| Crystal | Space group | System | Theory | Remark | Computed band gap [eV] |
|---|---|---|---|---|---|
| potassium dititanate(010) slab | C2/m | 7.5 Å film | HSE06 | - | 5.3 |
| Ta$_{4}$Mo$_{2}$ZnGa$_{3}$ | Amm2 | - | AM05 | - | 0.0 |
| Ti2Rh3Cu | P-3m1 | (10-10) surface, 7.4 Å film | HSE06 | - | 0.0 |
| KAgReBr$_{5}$Cl | P1 | - | HSE06 | doubtful | 2.4 |
| Na$_{3}$ErCl$_{6}$ | P2$_{1}$/c | - | GGA-PBEsol | - | 0.6 |
| MnPd$_{2}$O$_{6}$ | P$\bar{3}$1m | - | PBEsol+SOC | - | 0.7 |
| BaCuAs(110) slab | I4$_{1}$md | 7.8 Å film | HSE06 | - | 1.0 |
| Sc$_{4}$GeO$_{8}$(100) slab | C2/m | 15.1 Å film | vdW-DF3-opt2 | - | 3.0 |
| NbWO$_{5}$ | P4/nmm | - | MS0 | - | 0.0 |
| AlBiO$_{4}$(100) slab | Cmmm | 9.7 Å film | HISS+SOC | - | 0.0 |
| Mg3Ni2In2 | R-3m | (0001) surface, 13.9 Å film | HSE06 | - | 0.0 |
| IrCo$_{4}$Pt | P$\bar{3}$m1 | - | HSE06 | - | 0.0 |